Calculated properties

compound  case  functional  remark  ΔE‡ for 10 Å migration from the lowest-energy site [eV]
molybdenum interstitial in methylated silica glass (SiCOH) with two methyls per three silicon atoms  q = +1 e, averaged over the simulation cells  r2SCAN+rVV10 on r2SCAN geometries  not checked against measurements; the glass is a bond-switching model; a lower path may be missing  1.77
isolated La atom dissolved in bond-switching-generated amorphous SiO2 of standard density  q = +1 e, averaged over the simulation cells  DD-PBE0 on r2SCAN geometries  not checked against measurements; the glass is a bond-switching model; a lower path may be missing  2.77
amorphous Y2Si2O7 with one added Mo atom  q = 0 e, averaged over the simulation cells  r²SCAN  not checked against measurements; a learned potential made the glass; a lower path may be missing  3.02
amorphous La2O3 with one added Au atom  q = +1 e, averaged over the simulation cells  HSE06 on r2SCAN geometries  not checked against measurements; a learned potential made the glass  2.85
amorphous Al3O3N with one added Ti atom  q = +3 e, averaged over the simulation cells  r2SCAN+rVV10 on r2SCAN geometries  not checked against measurements; a learned potential made the glass; a lower path may be missing; the glass settles at the lowest site, which raises the barrier  3.32
an extra Ni atom in borosilicate glass with four B to 15 Si  charge 0, mean over cells  r2SCAN+rVV10 on r2SCAN geometries  not checked against measurements; the glass is a bond-switching model  1.17
additional W atom in F-doped silica glass (SiOF) with 7% F  q = +1 e, averaged over the simulation cells  r2SCAN+rVV10 on r2SCAN geometries  not checked against measurements; the glass is a bond-switching model; a lower path may be missing  2.05
amorphous MgAl2O4 with one added Ir atom  q = +1 e, averaged over the simulation cells  HSE06 on r2SCAN geometries  not checked against measurements; a learned potential made the glass; a lower path may be missing  2.85
amorphous CaMgSi2O6 with one added La atom  q = +3 e, averaged over the simulation cells  DD-PBE0 on r2SCAN geometries  not checked against measurements; a learned potential made the glass; a lower path may be missing  3.89
single Ag impurity atom in H-free SiOC glass with 9% C  q = +1 e, averaged over the simulation cells  r²SCAN  not checked against measurements; the glass is a bond-switching model  0.73
an extra La atom in amorphous Zr2Al2O7  charge +3, mean over cells  PBEsol on r2SCAN geometries  not checked against measurements; a learned potential made the glass; a lower path may be missing  5.44
an extra K atom in amorphous Y2O3  charge +1, mean over cells  r²SCAN  not checked against measurements; a learned potential made the glass  3.09
an extra Ir atom in amorphous Nb2O5  charge +1, mean over cells  r²SCAN  not checked against measurements; a learned potential made the glass  2.34
amorphous GeO2 with one added Mo atom  q = 0 e, averaged over the simulation cells  r²SCAN  not checked against measurements; a learned potential made the glass; a saddle is unconfirmed; a lower path may be missing  4.13
tantalum interstitial in methylated silica glass (SiCOH) with two methyls per three silicon atoms  q = 0 e, averaged over the simulation cells  PBEsol on r2SCAN geometries  not checked against measurements; the glass is a bond-switching model; a saddle is unconfirmed; a lower path may be missing; an electronic state is unsure; charge or spin leaves the guest in some cells  5.70
isolated Ag atom dissolved interstitially in an amorphous Si-rich SiN:H dielectric (H atomic fraction 13%)  q = 0 e, averaged over the simulation cells  r²SCAN  not checked against measurements; the glass is a bond-switching model; the guest binds to a flaw of the glass in some cells; a lower path may be missing  1.78
amorphous SiO2 with one OH group to six Si, containing one interstitial Sn atom  q = 0 e, averaged over the simulation cells  PBEsol on r2SCAN geometries  not checked against measurements; the glass is a bond-switching model; a lower path may be missing  2.32
an extra Ni atom in phosphosilicate glass with one P to eight Si  charge +1, mean over cells  r2SCAN+rVV10 on r2SCAN geometries  not checked against measurements; the glass is a bond-switching model  1.19
amorphous Ga2O3 with one added Rh atom  q = +2 e, averaged over the simulation cells  r²SCAN  not checked against measurements; a learned potential made the glass; may be too low, as a lower state was found  3.32
single W impurity in porous organosilicate glass (SiCOH) with methyl groups numbering two-thirds of the Si atoms  q = 0 e, averaged over the simulation cells  r²SCAN  not checked against measurements; the glass is a bond-switching model; a saddle is unconfirmed; a lower path may be missing; charge or spin leaves the guest in some cells; an electronic state is unsure  4.89
an extra Ag atom in fluorosilicate glass (SiOF) with 7% F  charge 0, mean over cells  r2SCAN+rVV10 on r2SCAN geometries  not checked against measurements; the glass is a bond-switching model  0.76
amorphous MgSiO3 with one added Ni atom  q = +1 e, averaged over the simulation cells  DD-PBE0 on r2SCAN geometries  not checked against measurements; a learned potential made the glass  1.80
an extra Mo atom in amorphous Al2SiO5  charge 0, mean over cells  r2SCAN+rVV10 on r2SCAN geometries  not checked against measurements; a learned potential made the glass; an electronic state is unsure; may be too low, as a lower state was found; a lower path may be missing  2.26
interstitial Ag impurity in hydrogenated silicon carbonitride dielectric (amorphous SiCN:H, [H] = 39 at.%)  q = +1 e, averaged over the simulation cells  DD-PBE0 on r2SCAN geometries  not checked against measurements; the glass is a bond-switching model  1.13
an extra Cr atom in amorphous Si3N4  charge 0, mean over cells  HSE06 on r2SCAN geometries  not checked against measurements; a learned potential made the glass; the guest binds to a flaw of the glass in some cells; the glass settles at the lowest site, which raises the barrier; a lower path may be missing  3.94
extra Ir atom in OSG (SiCOH) with a CH3:Si ratio of 1:3  q = +1 e, averaged over the simulation cells  r2SCAN+rVV10 on r2SCAN geometries  not checked against measurements; the glass is a bond-switching model; a saddle is unconfirmed; a lower path may be missing; an electronic state is unsure  4.25
an extra Ni atom in amorphous Si4O5N2  charge 0, mean over cells  PBEsol on r2SCAN geometries  not checked against measurements; a learned potential made the glass; a saddle is unconfirmed  2.36
interstitial Ni impurity in hydrogenated silicon carbonitride dielectric (amorphous SiCN:H, [H] = 39 at.%)  q = 0 e, averaged over the simulation cells  PBEsol on r2SCAN geometries  not checked against measurements; the glass is a bond-switching model  1.52
amorphous Zr2Al2O7 with one added Ge atom  q = +2 e, averaged over the simulation cells  r²SCAN  not checked against measurements; a learned potential made the glass; a lower path may be missing  3.04
an extra Ba atom in porous organosilicate glass (SiCOH) with two methyl groups to three Si  charge +2, mean over cells  PBEsol on r2SCAN geometries  not checked against measurements; the glass is a bond-switching model  1.47
amorphous As2Se3 with one added Mo atom  q = 0 e, averaged over the simulation cells  r2SCAN+rVV10 on r2SCAN geometries  not checked against measurements; a learned potential made the glass; a saddle is unconfirmed; a lower path may be missing; the guest binds to a flaw of the glass in some cells; the glass settles at the lowest site, which raises the barrier  2.41
an extra Sn atom in amorphous Si2N2O  charge 0, mean over cells  DD-PBE0 on r2SCAN geometries  not checked against measurements; a learned potential made the glass; the guest binds to a flaw of the glass in some cells; an electronic state is unsure  4.43